{"compound": "NbRh2Al3", "space_group": "P4/mmm", "system": "(110) surface, 6.2 Å film", "method": "HSEsol+SOC", "theoretical band gap [eV]": 0.00}
{"compound": "intermetallic FeCo₅Ni₁₂", "space_group": "Cmmm", "method": "HSE06 hybrid DFT", "remark": "doubtful: it includes the strain energy of another functional's geometry", "energy of formation [eV/atom]": -0.12}
{"compound": "intermetallic Ba₂SrAg₆", "space_group": "P3̄1m", "system": "neutral H in an interstitial position (Hᵢ), 27 atoms per supercell", "method": "r2SCAN+D3(BJ)-ATM+SOC", "density of states within about 0.4 eV of the Fermi level [states/eV per atom]": 0.369}
{"compound": "rutile vanadium dioxide", "experiment": "VO2 (P42/mnm): refractive index 1.57 (film, at 1000 nm, 341 K, metallic state, at transition)", "method": "r2SCAN meta-GGA", "reflectance at 589 nm [%]": 9.498, "refractive index at 589 nm": 1.832, "extinction coefficient at 589 nm": 0.277, "refractive index at 193 nm": 2.249, "extinction coefficient at 193 nm": 1.117}
{"compound": "Ca₂Cu₃O₅ (calcium copper oxide)", "space_group": "Cmmm", "system": "Ag replacing Ca (AgCa), 1 of 8 replaced", "method": "r2SCAN meta-GGA", "substitution energy [eV]": 6.37}
{"compound": "intermetallic HfTiMnRh", "system": "(110)-oriented film, roughly 9 Å in thickness, outermost Mn sites occupied by Co", "method": "GGA-PBEsol", "density of states within about 0.2 eV of the Fermi level [states/eV per atom]": 0.460}
{"compound": "MgHg₂Te₃ (magnesium mercury telluride)", "space_group": "Cc", "system": "(010) slab, 20.6 Å thick film", "method": "PBEsol+D3(BJ)", "ionization energy [eV]": 5.10}
{"compound": "Mg₂AgGaSe₂S₂", "space_group": "Fmm2", "method": "GGA-PBEsol", "mean electron mass [m_e]": 0.17}
{"compound": "K₂CuP (potassium copper phosphide)", "space_group": "Cmcm", "system": "neutral native Cu interstitial (Cuᵢ), 32 atoms per supercell, pure elements as reference", "method": "SevenNet-l3i5 (machine-learned potential)", "defect formation energy [eV]": 1.54}
{"compound": "potassium chromium disulfide", "space_group": "R3m", "system": "Sn replacing Cr (SnCr), 1 of 7 replaced", "method": "r2SCAN meta-GGA", "lattice constant a [Å]": 3.687, "lattice constant c [Å]": 21.52, "mean distance from the doped site to its 6 nearest neighbours [Å]": 2.654, "change in volume per atom [%]": 3.061}
{"compound": "anti-K2NiF4-type K₄OBr₂", "system": "(100) slab, 5.1 Å thick film", "method": "PBEsol+D3", "theoretical band gap [eV]": 1.69}
{"compound": "Pd5CuIn2", "space_group": "Pbam", "system": "Ag substituting for Cu, 1 in 4", "method": "DFT-LDA", "remark": "doubtful: it includes the strain energy of another functional's geometry", "substitution energy [eV]": 0.05}
{"compound": "intermetallic Sc₂Ir₃Sn₂", "space_group": "R3m", "system": "neutral Sc on the Sn site (ScSn) (7-fold site), 28 atoms per supercell", "method": "DFT-LDA", "density of states within about 0.4 eV of the Fermi level [states/eV per atom]": 0.451}
{"compound": "Co6NiCu5", "space_group": "Pm", "method": "r2SCAN meta-GGA", "lattice constant a [Å]": 4.355, "lattice constant b [Å]": 4.078, "lattice constant c [Å]": 7.511}
{"compound": "V₃Al₂C (vanadium aluminum carbide)", "space_group": "P4₁32", "system": "N replacing C (N(C)), 1 of 4 replaced", "method": "r2SCAN meta-GGA", "substitution energy [eV]": -1.39}
{"compound": "intermetallic La₄PtZn₃", "space_group": "P4/mmm", "system": "neutral Pt vacancy (VPt), 32 atoms per supercell, pure elements as reference", "method": "r2SCAN meta-GGA", "defect formation energy [eV]": 2.38}